Computed values

Compound	Symmetry	Theory	Mean electron mass [electron masses]
Eu2RuH6	Fm-3m	r²SCAN	1.10
Rb2PdBr2Cl2	Pmm2	r²SCAN+rVV10	1.00
monoclinic PrSmBr5	P21/m	r²SCAN+rVV10	1.90
monoclinic BaAu2(SO4)4	C2/m	r²SCAN	21.00
tetragonal NaLiCu2I4	I-42m	r²SCAN+rVV10	0.27
Ba2HgF6	Immm	r²SCAN	0.84
Ag2ZrF6	P21/c	r²SCAN	0.62
trigonal NaMg2RhH8	P-3m1	r²SCAN	0.55
triclinic NaCo2As3O10	P-1	r²SCAN+U	0.44
trigonal Ca2MgO3	P-3m1	r²SCAN	0.71
monoclinic Li2FeP2O7	P21	r²SCAN+U	39.00
monoclinic ordered Sr0.2Ca0.8S	C2/m	r²SCAN	0.43